* HgKSn in C2/m, monoclinic: r2SCAN+rVV10 modulus of rigidity 13 GPa, Young's modulus E 34 GPa
* AlFe3O6 in Pna21, orthorhombic: r2SCAN+U modulus of rigidity 82 GPa, Young's modulus E 215 GPa
* CoFeMo2Pt4 in P4/mmm, tetragonal: r2SCAN modulus of rigidity 132 GPa, Young's modulus E 336 GPa
* BeLiP in P63/mmc, hexagonal: r2SCAN modulus of rigidity 45 GPa, Young's modulus E 108 GPa
* Al2FeMg in Cmcm, orthorhombic: r2SCAN modulus of rigidity 38 GPa, Young's modulus E 97 GPa
* C4Co3FeLu4 in P-4m2, tetragonal: PBEsol modulus of rigidity 74 GPa, Young's modulus E 191 GPa
* Ba2Fe2Zn2GeAs3 in Pm: r2SCAN modulus of rigidity 28 GPa, Young's modulus E 73 GPa
* Co6Er2Fe6P7 in P-6, hexagonal: r2SCAN modulus of rigidity 113 GPa, Young's modulus E 279 GPa
* vanadium beryllide (VBe12) in I4/mmm, tetragonal: r2SCAN modulus of rigidity 154 GPa, Young's modulus E 334 GPa
* O8Ti5 in P1, triclinic: r2SCAN+U modulus of rigidity 77 GPa, Young's modulus E 193 GPa
* Mo4Re2Se8Ti in P-1, triclinic: r2SCAN modulus of rigidity 36 GPa, Young's modulus E 89 GPa
* NbO5V in Pnma, orthorhombic: r2SCAN modulus of rigidity 43 GPa, Young's modulus E 115 GPa
* Os2TiGe in Fm-3m: r2SCAN modulus of rigidity 133 GPa, Young's modulus E 344 GPa
* B6CeCoCr in Imm2, orthorhombic: r2SCAN modulus of rigidity 192 GPa, Young's modulus E 453 GPa
* B3PS2 in R3m, rhombohedral: r2SCAN+rVV10 modulus of rigidity 58 GPa, Young's modulus E 137 GPa
* FeGa3O6 in P-6m2, hexagonal: r2SCAN+rVV10 modulus of rigidity 73 GPa, Young's modulus E 197 GPa
* CdFe2Mo2O10 in P21/c, monoclinic: r2SCAN+U modulus of rigidity 40 GPa, Young's modulus E 104 GPa
* Nb4Se6Te2Ti in P63/mmc, hexagonal: r2SCAN modulus of rigidity 52 GPa, Young's modulus E 125 GPa
* GeSi2O6 in C2/c: r2SCAN modulus of rigidity 32 GPa, Young's modulus E 69 GPa
* AsLiMoS in R3m, rhombohedral: r2SCAN+rVV10 modulus of rigidity 54 GPa, Young's modulus E 134 GPa
* NiAs-type iron(II) oxide: r2SCAN+rVV10 modulus of rigidity 115 GPa, Young's modulus E 295 GPa; vs experiment: FeO (cubic, Fm-3m): shear modulus 46.8 GPa (single crystal, isotropic average, zero-pressure intercept of linear fit below 4.7 GPa, GHz ultrasonic interferometry)
* lithium nitrate (LiNO3) in P4332, cubic: r2SCAN modulus of rigidity 3 GPa, Young's modulus E 7 GPa
* molybdenum monoxide (MoO) in Pm-3m, cubic: r2SCAN modulus of rigidity 102 GPa, Young's modulus E 272 GPa
* silicon ditelluride (SiTe2) in I-42d, tetragonal: r2SCAN modulus of rigidity 11 GPa, Young's modulus E 28 GPa
* ordered CuTiTa0.8Nb0.2O5 in C2/m, monoclinic: r2SCAN modulus of rigidity 23 GPa, Young's modulus E 64 GPa
* FeNi2O6Ru in R3, rhombohedral: r2SCAN+U modulus of rigidity 89 GPa, Young's modulus E 232 GPa
* FeGa4 in I-43d, cubic: r2SCAN modulus of rigidity 39 GPa, Young's modulus E 100 GPa
* S12Te2W3 in P1, triclinic: r2SCAN+D4 modulus of rigidity 16 GPa, Young's modulus E 39 GPa
* Fe7Hf4Nb2 in R-3m, rhombohedral: r2SCAN modulus of rigidity 82 GPa, Young's modulus E 208 GPa
* ditungsten boride (W2B) in Fddd, orthorhombic: r2SCAN modulus of rigidity 176.7 GPa, Young's modulus E 453 GPa
* Cr4La4O11 in P2/c, monoclinic: r2SCAN+U modulus of rigidity 86 GPa, Young's modulus E 220 GPa
* CdCu2In2MnO6 in Pm, monoclinic: r2SCAN+U modulus of rigidity 29 GPa, Young's modulus E 80 GPa